Computed values

Calculations on an O atom (of a hydroxyl; neighbours Ga at 1.85 Å (which has 4 O), In at 2.22 Å (5 O); H at 0.983 Å; 0.98 Å from the defect) at interstitial H (charge -1; as a hydroxyl; nearest metals Ga at 2.3 Å, In at 2.6 Å, Zn at 3.0 Å, Ga at 3.1 Å and In at 3.1 Å) in amorphous InGaZnO4 of low density (4.75 g/cm³) with r²SCAN ΔSCF (remark: a learned potential made the glass; metals trap two of the electrons, and in HSE06 such forms are almost never as stable as charge +1; without the cell's charged background, about 0.2 eV higher per unit of positive charge) yield an O 1s core-level binding energy shift relative to the O average in the defect-free film of 1.02 eV.